Simulation summary

crystal	space group	method	lowest direct exciton energy (G0W0+BSE) [eV]
Ba2BiInO6	R-3	G0W0 with the Wannier-Mott model (from r2SCAN)	1.42